At the hybrid DFT (HSE06) level, Rb6As2TeSe3S4 (#8) shows a net moment of 0.00 μB per atom.
According to r2SCAN+rVV10, CaPtTe (#216) has a net moment of 0.00 μB per atom.
According to r2SCAN+rVV10, Hf3P2S3 (#166) has a net moment of 0.00 μB per atom.
At the HSE06+D3 level, MgMoF8 (#147) shows a net moment of 0.00 μB per atom.
According to DFT (r2SCAN), TaVGe2 (#6) has a net moment of 0.00 μB per atom.
At the DFT (r2SCAN) level, Co2Sn2Ge (#187) shows a net moment of 0.00 μB per atom.
According to DFT (r2SCAN), CaAgSe2 (P21/c) has a net moment of 0.00 μB per atom.
At the DFT (r2SCAN) level, Cu3RuO4 (Pnnm) shows a net moment of 0.12 μB per atom.
At the DFT (r2SCAN) level, Ba4MgAgSi2 (#140) shows a net moment of 0.00 μB per atom.
According to DFT (r2SCAN), NbWCo2 (#160) has a net moment of 0.03 μB per atom.
At the DFT (LDA) level, Ti2W5Fe6 (#166) (remark: the magnetic order is undecided) shows a net moment of 0.00 μB per atom.
According to DFT (r2SCAN), Sc3AlCrN5 (Cm) has a net moment of 0.00 μB per atom.
At the DFT (r2SCAN) level, CaSc2Rh3 (#123) shows a net moment of 0.00 μB per atom.
At the DFT (r2SCAN) level, ZnGa2SiO6 (P42/nmc) shows a net moment of 0.00 μB per atom.
At the DFT (r2SCAN) level, SrSiH6 (#15) shows a net moment of 0.00 μB per atom.
According to DFT (r2SCAN), In2O (#57) has a net moment of 0.00 μB per atom.
According to DFT (r2SCAN), Fe3Ge2Si (#191) has a net moment of 0.00 μB per atom.
At the r2SCAN+rVV10 level, PbIn2Se4 (Pnma) shows a net moment of 0.00 μB per atom.
At the DFT (r2SCAN) level, ZrRh2Pt (#123) shows a net moment of 0.00 μB per atom.
At the DFT (r2SCAN) level, PdHfO4 (#14) shows a net moment of 0.00 μB per atom.
At the DFT (r2SCAN) level, Rh4O3 (#155) shows a net moment of 0.00 μB per atom.
According to DFT (r2SCAN), Co3ZnGa3 (#230) has a net moment of 0.29 μB per atom.
At the r2SCAN+rVV10 level, SrNb2O5 (#10) shows a net moment of 0.00 μB per atom.
At the r2SCAN+U level, MnAuF3 (#51) shows a net moment of 0.00 μB per atom.
At the DFT (r2SCAN) level, ZnScO (#148) shows a net moment of 0.00 μB per atom.
According to r2SCAN+rVV10, Al3SbO6 (P-3) has a net moment of 0.00 μB per atom.
According to r2SCAN+U, Fe3O4 (Pm) has a net moment of 0.64 μB per atom. Experiment gives Fe3O4 (magnetite, Fd-3m) a saturation moment per atom of 0.586 μB (0 K).
At the hybrid DFT (HSE06) level, NiFe2O4 (#46) shows a net moment of 0.00 μB per atom. When NiFe2O4 (inverse spinel, Fd-3m) is measured, the saturation moment per atom is 0.329 μB (0 K).
According to DFT (PBEsol), NiNbN2 (#166) has a net moment of 0.23 μB per atom.
According to DFT (r2SCAN), HoNiPb5 (#10) (remark: 4f moments left out) has a net moment of 0.00 μB per atom.
At the r2SCAN+rVV10 level, AlSiNSeF2 (#14) shows a net moment of 0.00 μB per atom.
At the DFT (r2SCAN) level, Nb2Cr4C3 (P4/mmm) shows a net moment of 0.15 μB per atom.